First-principles data

With binary-encounter-Bethe (BEB) theory on Hartree-Fock orbitals with an ωB97M-V threshold, we obtain for gaseous Y(iPr-fmd)2 (name: bis(N,N'-diisopropylformamidinato)yttrium) (remark: not checked against measurements; Hartree-Fock's electronic state may differ from DFT's) a maximum total EI cross section of 47.7 Å² and an incident electron energy at maximum ionization cross section of 74 eV.

With ωB97M-V//r2SCAN+rVV10, we obtain for MoCl5 on the unpassivated (111) face of bixbyite-phase Y2O3 (molecular adsorption, coverage 0.52 nm⁻²) (remark: not checked against measurements; at best metastable, as a reacted form is lower in r2SCAN+rVV10) an adsorption energy, negative when adsorption is favourable of -4.46 eV.

With transition-state theory on rev-vdW-DF2//r2SCAN+rVV10, we obtain for the reaction RuCp2 → C10H9Ru* + H* (by C-H scission; RuCp2 = bis(cyclopentadienyl)ruthenium) on clean NiAl (110) facet (10 Pa gas pressure, 0.92 nm² cell) (remark: this method missed its lab check on sticking probabilities) an Arrhenius Ea of the reaction from the adsorbed state at 250 °C of 0.74 eV, a log10 of the surface reaction rate constant relative to the adsorbed state, k in s⁻¹, T = 250 °C of 5.5, a log10 of the back-reaction rate constant in s⁻¹ at 250 °C of 6.7 and a log10 of the reactive sticking probability at 250 °C of -5.9.

With PBE0-D3(BJ), we obtain for gaseous Rh(EtCp)(cod) (cod: 1,5-cyclooctadiene) a shortest Rh–C bond distance between the central atom and a ligand of 2.096 Å, an upper end of the range of central Rh to ligand C distances of 2.283 Å, an IAO atomic charge at the Rh centre of 0.72 e and a net Bader charge on the Rh center of 0.48 e.